Within r2SCAN+rVV10, P42/nmc Hf0.5Zr0.5O2 containing 3.12 cation% Si and non-compensating O vacancies on 1.56% of the O sublattice (σ = 0, single SQS configuration, Zr16Hf15SiO63) (remark: not checked against measurements) is found to have an arithmetic mean of the Voigt and Reuss bulk moduli of 188 GPa and a shear modulus (Voigt–Reuss–Hill average) of 53 GPa.
polar orthorhombic (Pca21) HfO2 with La on 6.25% of the cation sites and Nb on 6.25% of the cation sites (stress-free, one quasi-random Hf28La2Nb2O64 cell) was studied in DFT-LDA (remark: not checked against measurements), where its arithmetic mean of the Voigt and Reuss bulk moduli equals 226 GPa and its shear modulus (Voigt–Reuss–Hill average) equals 110 GPa.